| crystal | symmetry | system | theory | remark | result |
|---|---|---|---|---|---|
| amorphous Al2O3 with 7.2 F per nm² | - | F atom (bonded to 2 Al of the surface; F-surface Al 1.90 to 1.91 Å) of reacted F2 (split into 2 × F (on Al)), coverage 0.90 per nm² | HSE06 ΔSCF on r2SCAN+rVV10 geometries | its lab check passed, but had no case like this; one small patch, and a learned potential made the glass; the surface is metastable, as it has a lower form; other products may be lower | core-level F 1s binding energy (from the vacuum level of the adsorbate-free surface, calibrated to one measured line) 691.62 eV |
| isolated Ta adatom on the bare MgO(100) surface | - | - | r2SCAN+rVV10 | this method missed its lab check on barriers; assumes that the spin changes freely along the path; functionals disagree on its spin | hopping diffusion barrier in the easiest direction 0.550 eV |
| hexagonal NbB2 | P6/mmm | Mn diffusion by exchange with a vacancy, substituting for Nb, as a complex with a vacant Nb site | optB86b-vdW on r2SCAN geometries | not checked against measurements; an upper bound; activation energies built on it missed their lab check | migration barrier (within the (001) plane) 5.07 eV; upper bound on the migration barrier (in all three dimensions) 7.10 eV; top of the highest hop in which the guest moves (above the lowest guest-vacancy pair) 2.01 eV |
| amorphous In-Zn-O with In:Zn = 1:2 | - | O atom (bonded to 1 In and 3 Zn; 3.11 Å from the defect) at an O vacancy holding one H (charge +1; as H on metal; the missing O was bonded to 3 Zn; nearest metals Zn at 1.7 Å, Zn at 1.8 Å, Zn at 2.7 Å, Zn at 2.9 Å and Zn at 3.2 Å) | r²SCAN | not checked against measurements; a learned potential made the glass; without the cell's charged background, about 0.2 eV higher per unit of positive charge; with the core hole its sign may differ | initial-state O 1s binding-energy shift (relative to its element's mean in the defect-free film) 0.07 eV; initial-state O 1s binding-energy shift (relative to the same atom without the defect) -0.12 eV |
| reaction WH2Cp2(g) + 10 O2(g) → W(s) + 10 CO2(g) + 6 H2(g) | - | - | RPBE//rev-vdW-DF2 | this method missed its lab check, putting depositions too far uphill | electronic reaction energy -40.53 eV; reaction free energy with each gas at 1 bar (200 °C) -43.79 eV; reaction free energy with each gas at 1 bar (300 °C) -44.34 eV; reaction free energy with each gas at 1 bar (400 °C) -44.91 eV |
| the gas-phase ligand exchange AlH2F + BH3 → AlH3 + BH2F | - | - | ωB97X-D3(BJ) | - | Al-F distance (reacting bond in the first reactant) 1.66 Å; Al-F Mayer bond order (reacting bond in the first reactant) 1.08; Hirshfeld charge on the Al in the first reactant 0.61 e; B-H distance (reacting bond in the second reactant) 1.20 Å; B-H Mayer bond order (reacting bond in the second reactant) 0.98; Hirshfeld charge on the B in the second reactant 0.18 e |
| baddeleyite-type HfO2 | - | Os on the Hf site, charge +1, spin 3/2, about C1 symmetry, nucleus: O with 1 Os at 1.94 Å and 2 Hf at 2.11 Å, 1.94 Å from the atom with the most spin | r2SCAN on HSE06 geometries | - | quadrupole coupling eQVzz/h of ¹⁷O -4.07 MHz; net spin on the atom (in its Voronoi cell) 0.119 electrons |
| aqueous conversion of [Sr(C10H12N2O8)(H2O)3]²⁻ (tricapped trigonal prismatic, singlet, ligand bound by 2 amine N and 4 carboxyl O) to [Sr(C10H12N2O8)(H2O)2]²⁻ (dodecahedral, singlet, ligand bound by 2 amine N and 4 carboxyl O) | - | balanced by liquid water; ligand, in any protonation state: ethylenediaminetetraacetate | PBE0-D3(BJ)/SMD//B3LYP-D4 with no outer waters | not checked against measurements | standard Gibbs energy change at 25 °C -19.7 kJ/mol |